First-principles data

Calculations on substitutional Pt on the Ag site in triclinic Ag2 As1 Cu1 O4 (space group P1) with the study of a defect (r2SCAN, along one configuration coordinate) yield a defect emission linewidth (FWHM) at T = 300 K of 0.31 eV and a total Huang-Rhys (HR) factor of the defect centre of 11.1.
Calculations on scheelite-type strontium tungstate with DFT-r2SCAN yield an EST (electron) of 0.87 eV and an electron polaron level below the CBM of 1.99 eV.
With a hydrogen-like model (on r2SCAN+rVV10's band mass), we obtain for Zn at an interstitial site in rhombohedral Hg1 Mg1 Te2 (space group R3m) (remark: a hydrogen-like estimate) a donor transition level below the conduction band minimum of 0.01 eV and a depth of the defect's deepest level from the nearer band edge of 0.03 eV.
With r2SCAN+rVV10, we obtain for the (310) surface plane of orthorhombic Cd1 Mg2 Se2 Te1 (space group Cmc2₁) a specific surface energy of 0.5 J m-2.
Calculations on ε-niobium nitride (space group P6₃/mmc) with DFT-r2SCAN yield an E_f of -1.1 eV/atom. When NbN (phase not stated) is measured, the formation enthalpy is -237.7 kJ/mol (298 K).
With r2SCAN+rVV10, we obtain for the (011̄5) surface plane of rhombohedral Bi1 Sc3 Te2 (space group R3̄m) a specific surface energy of 0.8 J m-2.
Calculations on tetragonal Al1 Cd2 Cu1 S4 (space group I4̄) with DFT-r2SCAN yield an Eb (hydrogenic donor) of 35.5 meV, an effective donor Bohr radius aD of 22.6 Å and an effective static dielectric constant seen by a point charge of 8.9.
With r2SCAN+U, we obtain for ScTi2O5 (space group Cc) a surface oxygen vacancy formation energy of 4.67 eV.
Calculations on alpha-cobalt pyrophosphate (space group P2₁/c) with DFT-HSE06 yield a theoretical Eg^dir of 4.70 eV, a ρ of 3.97 g/cm^3 and a decomposition energy (negative if stable) of 0 meV/atom.
With DFT-r2SCAN, we obtain for LaVN3 (space group P1) a mean atomic volume of 13 Å³/atom.
With G0W0 from r2SCAN, we obtain for monticellite (CaMgSiO4) (space group Pnma) a theoretical smallest vertical QP gap minus fundamental QP gap (G₀W₀ without e–h interaction) of 0.00 eV.
With DFT-r2SCAN, we obtain for the (010) surface plane of monoclinic Nb2 O8 Ti1 Zn1 (space group C2/c) a specific surface energy of 0.8 J m-2.
Calculations on the (331) surface plane of Heusler Cu₂TiAl with DFT-r2SCAN yield a specific surface energy of 2.1 J m-2.
Calculations on the (110) surface plane of tetragonal Ag4 Al2 Ca1 (space group I4/mmm) with DFT-r2SCAN yield a H₂O adsorption energy (r2SCAN) of -0.88 eV, a NH₃ adsorption energy (r2SCAN) of -0.93 eV and a H₂O adsorption energy minus NH₃ adsorption energy with the r2SCAN meta-GGA functional of 0.051 eV.
Calculations on CdUO4 (space group R-3m) with DFT-r2SCAN yield a modulus of rigidity of 50 GPa and an E-modulus of 136 GPa.
With DFT-r2SCAN, we obtain for the (103) surface plane of tetragonal Rh2 Ru1 (space group I4/mmm) a specific surface energy of 2.5 J m-2.